First-principles data

compound & symmetry & system & functional & remark & ⁹¹Zr nuclear quadrupole coupling constant (NQCC) [MHz] \\
\hline
monoclinic ZrO2 & P21/c & Ge on Zr's site next to Si on Zr's site, charge +1, spin 1/2, about C1 symmetry, nucleus: Zr with 7 O at 2.04 to 2.27 Å, 2.25 Å from the atom with the most spin & DD-PBE0 on HSE06 geometries & the sign means little, as η is near 1 & 19.7 \\